First-principles data

Y3CuGa12 [P4/mmm]
functional: r2SCAN
density of states at the Fermi level: 0.28 per eV per atom

ZrCrP [P4/nmm]
functional: r2SCAN
density of states at the Fermi level: 0.47 per eV per atom

LaPd8Pt4 [I4/mmm]
functional: r2SCAN
density of states at the Fermi level: 1.04 per eV per atom

MgGa3 [Pmm2]
functional: r2SCAN
density of states at the Fermi level: 0.38 per eV per atom

Y3P2S [P-3m1]
functional: r2SCAN
density of states at the Fermi level: 0.22 per eV per atom

Ba2NiPd3Sb4 [P-4m2]
functional: r2SCAN
density of states at the Fermi level: 0.54 per eV per atom

LaYAlGe [Amm2]
functional: r2SCAN
density of states at the Fermi level: 0.53 per eV per atom

Ba2SrAg6 [P6/mmm]
functional: r2SCAN
density of states at the Fermi level: 0.34 per eV per atom